First-principles data

Within B2GP-PLYP-D3(BJ)//ωB97X-D3(BJ), the gas-phase dissociative electron attachment e⁻ + BH(NH3) → B(NH3) + H⁻ (remark: not checked against measurements; a ground state's spin is unsure) is found to have a thermochemical threshold energy at 0 K of 3.04 eV.